When Zr substituting for Ca (next to 12 Au and 2 Ca) in Ca2Au3Bi (P6/mmm) (1 in 12) is calculated with DFT-PBEsol (remark: doubtful), the density of states within about 0.4 eV of the Fermi level is 0.358 states/eV per atom.

When a nickel-for-cobalt substitution (Ni(Co)) (next to 4 Al, 4 Co and 4 Ta) in TaNbCo3Al3 (P4mm) (1-in-12 replacement) is calculated with r2SCAN+rVV10, the density of states within about 0.4 eV of the Fermi level is 0.617 states/eV per atom, the spin polarisation near the Fermi level is -8.80 %, the net spin moment of the cell is 13.06 μB and the largest spin moment on one atom is 1.456 μB.